First-principles data

[r²SCAN+D3(BJ)] ordered MoS1.25Te0.75 in P3m1, neutral Te vacancy (VTe) (site 1 of 3), 36-site supercell: average displacement of first-nearest-neighbor atoms away from the defect site = -0.037 Å, maximum host-atom displacement = 0.044 Å
[GGA-PBE] CuAu-ordered Al0.5Ga0.5As, neutral antisite As on the Ga sublattice (AsGa), 32-site supercell: average displacement of first-nearest-neighbor atoms away from the defect site = 0.129 Å, maximum host-atom displacement = 0.129 Å